Calculated properties

We ran PBEsol on Cl diffusion in fcc Cu (bulk) (remark: the same calculation in r2SCAN missed its lab check) and found that its relative energy of substitutional Cl, referenced to the most stable Cl state there is 0.00 eV and its E(Cl_Cu + V_Cu pair) − E(most stable Cl state there) is 0.47 eV. We ran RPBE on Cl diffusion along the Σ5 (210)[001] symmetric tilt grain boundary in fcc Au (remark: the same calculation in r2SCAN missed its lab check) and found that its relative energy of substitutional Cl, referenced to the most stable Cl state there is 0.04 eV, its E(Cl_Au + V_Au pair) − E(most stable Cl state there) is 0.00 eV and its ΔE of the Cl interstitial or interstitialcy vs. the most stable Cl configuration there is 0.26 eV.